DFT results

CdZrO3 (R3c) / PBEsol / hole effective mass (harmonic mean over directions) 2.275 m_0 / Hill-averaged shear modulus G$_H$ 66.85 GPa / polycrystalline Young's modulus (Hill) 177.9 GPa / single-crystal elastic constant C11 294.8 GPa / single-crystal elastic constant C12 157.1 GPa
LiPN$_2$ (#122), -0.5% biaxial strain parallel to (001) / PET-MAD-S 1.6 (machine-learned potential) / energy relative to the unstrained structure 0.222 meV/atom / mean in-plane stress (negative in compression) -0.773 GPa
SnGeSe$_4$ (#164) / PBE / Fermi-level density of states 0.162 states/eV per atom
ScGaZnO4 (R3m), -1.5% uniaxial strain along [11-20] / PBE / CBM effective mass 0.33 m_0